Simulation summary

PBEsol gives the band of the bend of GeH bonded to three Si (2 modes per cell) at the reacting site after the step AsH3(g) → AsH2* + H* (at neighbouring atoms of two dimers in one row (bare Si and bare Ge)) on clean Si(001)-(2×1) surface (2.4 nm² supercell) (remark: not checked against measurements; the product may have lower forms) an IR intensity per cell from the dynamic dipole normal to the surface of 0.1 km/mol.

rev-vdW-DF2 predicts that the band of the Si-C stretch of CH3 bonded to Si (mixed with the skeletal bend at Si bonded to C, two N and O; one mode per cell) at the reacting site after the step O-H* + SiMe2(NMe2)2 → O-SiMe(NMe2)2* + CH4 on amorphous SiO2 with 4.1 OH per nm² (1.5 nm² cell) (remark: not checked against measurements; one small patch, and a learned potential made the glass; the product may have lower forms) has an IR intensity per cell from the dynamic dipole normal to the surface of 18 km/mol.

PBEsol gives the band of the scissor of NH2 bonded to Si (5 modes per cell) at the reacting site before the step Mo(CO)6 → Mo(CO)5* + CO on β-Si3N4(0001) with 6.0 NH2/nm² and 6.0 NH/nm² (1.5 nm² supercell) (remark: not checked against measurements) an IR intensity per cell from the dynamic dipole normal to the surface of 140 km/mol.